Computed values

With r²SCAN, we obtain for N at the Rh(111)‖3C-SiC(111) coincidence interface, SiC being Si-terminated (one impurity atom per 0.75 nm², near-coincidence match of 4:3 surface cells, in-plane rotation 30°, misfit accommodated by straining SiC 0.7% and 0.7%) (remark: not checked against measurements; an idealized interface, with no sites tried inside the SiC; the conductor would break within itself first) a surface segregation energy of an interstitial solute from bulk Rh onto the Rh fracture surface (< 0 when bound) of -2.22 eV.
Calculations on O at the Σ3 symmetric tilt boundary with (112) boundary plane and [1-10] tilt axis in fcc Rh (solute coverage of one atom per 0.71 nm²) with r²SCAN (remark: not checked against measurements) yield a ΔE<sub>FS</sub>, interstitial solute from bulk Rh to the cleaved surface, solute not relocated after cleavage (negative if bound) of -3.05 eV.